DFT results

compound & symmetry & functional & result \\
\hline
Mo26Sb & Im-3m & DFT (LDA) & shear modulus G 122 GPa; tensile modulus 320 GPa \\
HfAlSbO6 & P42nm & DFT-r2SCAN & net magnetization 0.00 μ_B/atom \\